Calculated properties

According to ωB97M-V/SMD//B3LYP-D4, the first transition state in the aqueous cleavage of the Si-O bond of Si(OH)2-O in the ring Si(OH)2O(SiH2O)2 (a cluster model of strained SiO2) by H2PO4⁻ (3 further explicit waters, etchant at 1 mol/L, associative path; at this point: Si-O forms) has a Wiberg bond index of the Si–O bond to the leaving group of 0.69, an intrinsic atomic orbital (IAO) charge on the Si center of 1.89 e, an intrinsic atomic orbital (IAO) charge of the departing oxygen of -1.02 e and a Wiberg bond order of the Si–O bond being formed of 0.21.